Computed values

S3Se3Te2Zn8 (P3m1), Sb at the Te position (site 1 of 2), 1 in 6 by r²SCAN -> substitution energy 1.40 eV
CoF6Ir (R-3), Sb at the Co position, 1 in 4 by BEEF-vdW (remark: doubtful: it includes the strain energy of another functional's geometry) -> substitution energy -1.19 eV